Simulation summary

When CHNH* → CNH* + H* on Al/Co-terminated CoAl(110) is calculated with harmonic transition-state theory on RPBE//rev-vdW-DF2, the log₁₀ of the forward rate constant k<sub>f</sub> (s⁻¹) at 200 °C is 3.4, the log₁₀ of the forward rate constant k<sub>f</sub> (s⁻¹) at 300 °C is 5.2, the log₁₀ of the forward rate constant k<sub>f</sub> (s⁻¹) at 400 °C is 6.4 and the common logarithm of the rate constant of the back reaction in s⁻¹ per site, at 300 °C and unit coverages is 2.2.
We ran BEEF-vdW on rev-vdW-DF2 geometries on an ordered monolayer of the thiol C8H18S (R-SH → RS* + H*, R = octyl, H* on a surface anion) on adsorbate-free Cu<sub>2</sub>O(111) (remark: not checked against measurements; a non-stoichiometric surface may be more stable; a small difference, which magnifies errors; at one density or more, the molecules pull a cation off the surface, and may etch it; at one density or more, includes a rearrangement of the surface) and found that its grafting energy per additional molecule between grafting densities of 3.23 and 4.84 nm⁻² (negative = favourable) is -1.6 eV.
When polar orthorhombic (Pca21) HfO2 with N on 3.12% of the anion sites and compensating vacancies on 1.56% of the O sites ((111) film at 0% biaxial strain, Hf32O61N2 cell) is calculated with r2SCAN (remark: not checked against measurements), the a-axis lattice parameter is 5.253 angstrom, the lattice parameter b is 5.032 angstrom and the cell length c is 5.075 angstrom.
We ran PBE0-D3(BJ)//ωB97X-D3(BJ) on the gas-phase dissociation AlH(nPr) → AlH + nPr (remark: not checked against measurements) and found that its bond dissociation energy (BDE) at 0 K is 1.84 eV.
When Si-site V impurity at the 30-degree Shockley partial dislocation in elemental silicon in Fd-3m (Burgers vector 1/6⟨112⟩, line along ⟨110⟩, glide plane (111), core structure: glide set, with its core atoms paired along the line, one defect per 15.4 Å of line) is calculated with r2SCAN, the nearest-neighbor distance of V in bulk, q = -1 is 2.43 angstrom, the q_Löwdin(V), bulk, defect charge -1 is 0.72 e and the m<sub>Hirshfeld</sub>(V) in the bulk, q = -1 is 1.90 Bohr magnetons.
We ran DD-r2SCAN + one-dimensional multiphonon theory with HSE06 coupling on W on Si's site in zinc-blende SiGe in F-43m (an ordered alloy, net spin 2 μB at charge 0 and 1 μB at charge -1) (remark: the same atoms are lower as another defect; the spin is unsure; such values missed their lab check badly, and real capture can be far faster) and found that its direct multiphonon electron capture cross-section at 300 K, charge state 0 is 1.1e-15 cm².
We ran optB88-vdW//rev-vdW-DF2 on the elementary step C<sub>2</sub>H<sub>4</sub>* + O* → CH<sub>2</sub>CH* + OH* on Rh(211) (remark: the same calculation in rev-vdW-DF2 missed its lab check) and found that its activation barrier with respect to the separately adsorbed reactants is 1.29 eV.
When an unsupported (101) nanosheet comprising 6 cationic layers of t-HfO<sub>2</sub> (P42/nmc) (indexed on a 3.6 × 3.6 × 5.2 Å cell, 1×2 cell, bare, doped with 1 Si for Hf per 89 Å² cell, dopants in the second cation layer) is calculated with r2SCAN on r2SCAN+rVV10 geometries (remark: not checked against measurements), the solution energy with α-cristobalite consumed and monoclinic HfO<sub>2</sub> released is 0.532 eV per Si and the change in vacuum-level discontinuity on dopant incorporation (surface near the dopants minus remote surface) is -0.01 eV.